* silicon-rich a-SiN:H ([H] = 13 at.%, cell composition Si52N56H16), reaction Si-N + HF → Si-F + H-N of one molecule with one Si-N bond, one representative 1.71 Å bond, attacked Si coordinated by 1 H and 3 N, leaving N by 3 Si at 115° and 118° to that bond: PBE0-D3(BJ) on r²SCAN+rVV10 geometries (remark: not checked against measurements; the glass is a bond-switching model) energy of the molecular precursor state relative to the gas-phase molecule plus the empty glass 0.02 eV
* monoclinic hafnium oxide, V_O-Nb_Hf, O site surrounded by 4 Hf atoms averaging 2.20 Å away, m_tot(q = -1) = 2 μB, m_tot(q = -2) = 1 μB: r2SCAN meta-GGA (remark: from an extrapolated curve; such values missed their lab check) Franck–Condon shift dFC in charge state -2, from the geometry of charge state -1 0.64 eV, Huang–Rhys factor in charge state -2, starting from the geometry of charge state -1 17
* amorphous WO3 with 4.1 × 10¹⁴ OH/cm² (model of W native oxide), reaction Hf(NMe2)4 → HfC8H24N4(H2)* (in which the surface's O-H bond parts, with what it took from the surface in brackets; Hf(NMe2)4 = tetrakis(dimethylamido)hafnium) at a full inhibitor layer of (dimethylamino)trimethylsilane (bound by SiMe3(NMe2) + H* → SiC3H9* + C2H7N; 2.7 per nm²), less one molecule per cell,, 1.46 nm² supercell: optB88-vdW//r²SCAN+rVV10 (remark: not checked against measurements; one patch of a glass that a learned potential made) reaction energy before product desorption, relative to the separated reactants -0.90 eV
* InGaZnO4 (amorphous, quench rate = 270 K/ps), O atom (bonded to 1 In, 1 Ga and 1 Zn at 1.85 to 2.08 Å), defect-free, melt-quenched sample 3: HSE06 on r²SCAN geometries (remark: such values missed their lab check; a learned potential made the glass) ¹⁷O quadrupolar coupling constant C_Q 4.56 MHz
* CHNH2 adsorbed on the Rh (111) facet: rev-vdW-DF2 shortest C–Rh bond length between adsorbate and surface 2.03 Å, shortest N–Rh bond length between adsorbate and surface 2.11 Å, adsorbate C–H bond length 1.10 Å, adsorbate C–N bond length 1.47 Å, adsorbate N–H bond length 1.03 Å
* neutral Cs atom interacting with a neutral Bi atom in vacuum, lowest state found, impact parameter b = 0, vs. Ecm: scalar-relativistic Hartree-Fock (remark: not checked against measurements; lacks spin-orbit coupling, which matters here) closest-approach distance at 1 eV 2.883 Å, closest-approach distance at 3 eV 2.559 Å, closest-approach distance at 10 eV 2.093 Å, closest-approach distance at 30 eV 1.738 Å, closest-approach distance at 100 eV 1.373 Å
* Mg in place of Al at the 180° domain wall on (10-10) in wurtzite AlN, the zigzag inversion boundary IDB*, at -2% biaxial strain across the polar axis, charge -1, one defect per 92 Å² of wall, wall moving held flat: PBEsol on r²SCAN+rVV10 geometries (remark: not checked against measurements) domain-wall motion barrier without the defect, for the same wall area 3.561 eV
* Al(N(CH3)2)Cl* → Al(N(CH3)2)* + Cl* on Al-terminated Al3Ti(110): optB88-vdW//rev-vdW-DF2 (remark: this method puts whole depositions too far uphill) ΔEr (each adsorbed species calculated separately) 0.93 eV
* dissociation of adsorbed RuH2(PF3)4 into adsorbed RuH2(PF3)3 and PF3 on the Al-terminated RuAl(100) surface: rev-vdW-DF2 (remark: this method puts whole depositions too far uphill; an adsorbate has partly split) ΔEr (each adsorbed species calculated separately) -2.33 eV
* bare Mo(110), H2 adsorbed on a full inhibitor layer of hexanethiol (bound by HexSH → C6H13* + S* + ½ H2; 2.6 per nm²), 1.54 nm² cell: r²SCAN+rVV10 shortest distance from the molecule's H to the surface's S 3.08 Å, Q_Bader(adsorbate) -0.01 e
* otherwise bare Si(001)-2×1 surface with rebonded SB-type steps, reaction H* + H* → H2(g) (recombinative desorption) at two neighbouring rebonded atoms at a step's foot (Si-H and Si-H), 4.73 nm² surface cell: RPBE//r²SCAN+rVV10 (remark: not checked against measurements; a structure isn't fully relaxed; its electronic state is in doubt; other bonds change too; the steps were kept buckled, though a level form with spins is lower in some methods) E_rxn to fully separated products 1.86 eV
* hydroxylated α-Al2O3(0001), with 15.3 bridging OH per nm², band of the O-H stretch of weakly hydrogen-bonded OH bonded to two Al (the lower in wavenumber of 2 such; one mode per cell) at the reacting site after the step O-H* + SiMe2(NMe2)2 → O-SiMe2(NMe2)* + HNMe2, 1.4 nm² cell: rev-vdW-DF2 (remark: not checked against measurements; the product may have lower forms) IIR per cell (E ⊥ surface) 24 km/mol
* CsCl-type AuMg: r2SCAN meta-GGA (remark: not checked against measurements) total Fermi surface area, summed over both spins 34.8 Å⁻², Fermi velocity averaged over the Fermi surface 14.6 ×10⁵ m/s, g(EF), electronic density of states per atom at the Fermi level 0.265 states/(eV atom)
* gas-phase reaction Sb(OEt)3 + HF → SbF(OEt)2 + EtOH: ωB97M-V//PBE0-D3(BJ) (remark: not checked against measurements; the reactants first form a complex; the barrier from the reactants' complex may be much higher) enthalpy of activation at 298 K (one step, relative to separated reactants) -16.6 kJ/mol, apparent Gibbs free energy barrier of the single step at 298 K and 1 bar, relative to infinitely separated reactants 30 kJ/mol, apparent Gibbs free energy barrier of the single step at 500 K and 1 bar, relative to infinitely separated reactants 62 kJ/mol, apparent Gibbs free energy barrier of the single step at 700 K and 1 bar, relative to infinitely separated reactants 95 kJ/mol
* Ruddlesden-Popper Sr4Ti3O10 supercell (2 f.u.) containing 1 La on the Sr sublattice and 1 Al on the Ti sublattice, lowest arrangement found, stress-free, space group C2, the ideal Ruddlesden-Popper cell's axes a ≤ b, single domain at 0 K and fixed strain: r²SCAN+rVV10 with PBEsol's Born charges and ε∞ (remark: this method missed its lab check; functionals disagree over twofold along one direction; the soft mode is very sensitive to the pseudopotentials) lowest principal static dielectric constant 27.8, principal static dielectric constant ε2 (ε1 ≤ ε2 ≤ ε3) 91.2, static dielectric constant κ along the highest-permittivity principal axis 159
* aqueous species Cu(C3H10N2)(H2O)⁺, distorted trigonal planar, singlet, ligand bound by 2 amine N; ligand, in any protonation state: 1,3-diaminopropane: ωB97M-V/SMD//B3LYP-D4 with no outer waters partial charge on Cu from IAO population analysis 0.72 e, intrinsic atomic orbital charge on the 1,3-diaminopropane ligand 0.2 e, IAO charge on the water ligand 0.08 e, maximum hydrogen IAO charge 0.435 e
* SiO2, recoiling O atom, α-quartz structure, bonded to 2 Si, 180-atom cell at 0 K, kicked along [-0.02 0.02 0.01 -1], 43° from pointing at a bonded neighbour, on a line that passes 1.1 Å from the Si atom 1.2 Å ahead, one trajectory after a recoil of 22.6 eV: r²SCAN molecular dynamics displacement of the primary knock-on atom from its lattice site at 27.8 fs 2.91 Å, displacement of the primary knock-on atom from its lattice site at 41.33 fs 3.51 Å, displacement of the primary knock-on atom from its lattice site at 64.57 fs 3.80 Å, displacement of the primary knock-on atom from its lattice site at 93.65 fs 3.70 Å, displacement of the primary knock-on atom from its lattice site at 141.48 fs 3.80 Å, displacement of the primary knock-on atom from its lattice site at 208.79 fs 3.92 Å
* polar orthorhombic (Pca21) Hf0.5Zr0.5O2 with Ga on 6.25% of the cation sites and compensating vacancies on 1.56% of the O sites, stress-free, one quasi-random Hf15Zr15Ga2O63 cell, single domain, axis 1 the long one and 3 along the polarization as counted from fluorite: r2SCAN meta-GGA (remark: not checked against measurements) d33 -1.0 pm/V, d31 -4.8 pm/V, d32 -2.5 pm/V, d15 -4.9 pm/V, d24 12.0 pm/V, clamped-film piezoelectric coefficient d33,f along c -2.96 pm/V
* Mo(NH3)F5* dissociation to MoF5* + NH3* on β-Mo2N(001) (Mo/N termination): rev-vdW-DF2 (remark: this method missed its lab check) activation energy (Ea) relative to the adsorbed reactant state 0.06 eV
* gaseous MoBr5⁻, triplet, anion of: molybdenum pentabromide: ωB97X-D3(BJ) zero-point energy EZP 0.119 eV, lowest harmonic vibrational wavenumber 46 cm-1, maximum harmonic vibrational wavenumber 325 cm-1
* Cu (Fm-3m), N-P pair (interstitial N and P on Cu's site), 108-site supercell, 3.34 Å apart, sharing 3 host neighbours, N beside 6 Cu: r2SCAN meta-GGA (remark: not checked against measurements; may not be converged with the k-mesh) Eb (positive if bound) -0.037 eV
* reaction Al(N(CH3)2)I2* → AlI2* + N(CH3)2* on Al-terminated θ-CuAl2(001): harmonic transition-state theory on optB88-vdW//rev-vdW-DF2 (remark: the same calculation in rev-vdW-DF2 missed its lab check on barriers) log₁₀ of the forward rate constant kf (s⁻¹) at 200 °C 4.5, log₁₀ of the forward rate constant kf (s⁻¹) at 300 °C 6.1, log₁₀ of the forward rate constant kf (s⁻¹) at 400 °C 7.2, log₁₀(k_−1/s⁻¹), reverse step, per site with θ = 1 for each reacting adsorbate, T = 300 °C 7.3, log10 of the reaction probability per gas-surface collision at 300 °C 0.0
* clean NiSi(010) surface (indexed in Pnma with b as the shortest axis), As atom (in AsH; bonded to H, and to Si and 2 Ni of the surface) of reacted AsH3 (split into AsH (on Ni and Si) and 2 × H (on Si)), surface coverage 0.89 nm⁻²: r²SCAN+rVV10 (remark: the thin slab distorts; the surface is metastable, as it has a lower form; other products may be lower) internuclear distance of the arsenic-hydrogen bond 1.53 Å, As–Si bond length to the surface 2.40 Å, min. As-Ni bond length (to surface) 2.40 Å, length of the longest bond from arsenic to surface nickel 2.46 Å, height h above the top non-H atom of the adsorbate-free slab 1.7 Å
* ionizing electron–SnF(NH2) collision producing SnF + NH2⁺ + 2e in the gas phase: PBE0-D3(BJ)//ωB97X-D3(BJ) (remark: not checked against measurements) thermodynamic threshold (T = 0 K) 14.35 eV
* H interstitial in amorphous In-Ga-Zn-O (In:Ga:Zn = 4:1:1), +1 charge, hydroxyl H on an O linked to In at 2.12, 2.12, 2.38 Å, next O at 1.87 Å from H: r2SCAN meta-GGA (remark: a learned potential made the glass; this method's wavenumbers just missed their lab check) ω(O-H), harmonic stretch 3490 cm-1, bond length d(O-H) 0.978 Å, net charge on H by Bader partitioning 0.58 e
* gas-phase DI channel e⁻ + TaO2H → 2e⁻ + TaO2⁺ + H: r²SCAN-D4//ωB97X-D3(BJ) (remark: not checked against measurements) thermodynamic threshold (T = 0 K) 11.68 eV
* amorphous indium-zinc oxide (1:1 In:Zn), O atom (bonded to 3 In and 1 Zn; 2.50 Å from the defect) at an O vacancy (charge +2; the missing O was bonded to 3 In; nearest metals In at 1.9 Å, In at 2.1 Å, In at 2.6 Å, Zn at 2.9 Å and Zn at 3.3 Å): r2SCAN meta-GGA (remark: not checked against measurements; a learned potential made the glass; without the cell's charged background, about 0.2 eV higher per unit of positive charge; with the core hole its sign may differ) O 1s BE shift (initial state only) vs. mean O BE of the defect-free film 0.17 eV, initial-state O 1s core-level binding energy shift relative to the same atom in the defect-free structure 0.36 eV
* Cu2O(100) (native Cu oxide model, 5.6 bridging OH/nm²) vs. a-SiO2 (4.1 OH/nm²), initial uptake of tricarbonyl(trimethylenemethane)ruthenium after the inhibitor trimethoxy(propyl)silane (100 Pa; a layer with a one-molecule gap in each cell wherever it stays), precursor pressure at the surface 10 Pa: transition-state theory on HSE06-D3(BJ)//r²SCAN+rVV10 (no better than guessing on published processes) (remark: r2SCAN+rVV10 missed its lab check on sticking probabilities; first steps on ideal surfaces, not a film's selectivity; one patch of a glass that a learned potential made; the limits are for a further step that takes 1 s or no time; the reference surface relaxed to a lower form; the slab has a lower form; this approach missed its lab check on selectivity; uptake on oxidised Cu may be too low) lower bound on log10 of the oxidized Cu:SiO2 uptake-rate ratio at 150 °C -7.8, lower bound on log10 of the oxidized Cu:SiO2 uptake-rate ratio at 250 °C -8.4, lower bound on log10 of the oxidized Cu:SiO2 uptake-rate ratio at 350 °C -7.6, upper bound on log10(rox-Cu/r_SiO2) at 150 °C -1.9, upper bound on log10(rox-Cu/r_SiO2) at 250 °C 0.8, upper bound on log10(rox-Cu/r_SiO2) at 350 °C 2.8
* a-InGaZnO (In:Ga:Zn = 2:2:1) with one O atom replaced by F, O site, original bond lengths 1.83 Å (Ga), 1.99 Å (Zn), 2.18 Å (In): HSE06 (relaxed in HSE06) (remark: a learned potential made the glass; not checked against measurements; one site in one model) transition level ε(-/+) measured down from the CBM -0.94 eV
* bimolecular gas-phase abstraction step H + SiHCl3 → SiHCl2 + HCl: transition-state theory with Eckart tunneling on ωB97M-V//ωB97X-D3(BJ) log10 P_rxn (per collision, T = 100 °C, high-pressure limit) -13.1, log10 P_rxn (per collision, T = 200 °C, high-pressure limit) -10.8, log10 P_rxn (per collision, T = 300 °C, high-pressure limit) -9.2, log10 P_rxn (per collision, T = 400 °C, high-pressure limit) -8.2
* Ge–Si bond oxidation by peracetic acid in water (Ge(SiH3)(OH)2–SiH3 cluster model of SiGe), 3 extra explicit H2O, [etchant] = 1 M, multistep oxidation pathway: ωB97M-V/C-PCM//B3LYP-D4 (remark: this method missed its lab check; ωB97M-V's barriers for Ge and SiGe are far above those from measured etch rates) largest free energy barrier at 25 °C measured from the reactants or any preceding minimum 79.2 kJ/mol, log10 of the pseudo-first-order Eyring rate constant per bond in s⁻¹ at 25 °C and 1 mol/L etchant -1.1
* shorted thin-film capacitor of wurtzite-structured ZnO(0001) with Si-terminated CoSi2(111) as top and bottom electrodes, 8-cation-plane slab, CoSi2 of the fluorite type strained in plane to fit the ferroelectric, abrupt interfaces, no domain walls: r²SCAN+rVV10 (remark: not checked against measurements; an electrode reconstructed; carriers spilled into the film in r2SCAN+rVV10, so barriers and fields reflect a pinned band edge, not the interface) E⊥ in the film (normal to the film plane, negative if opposing P) 5.0 MV/cm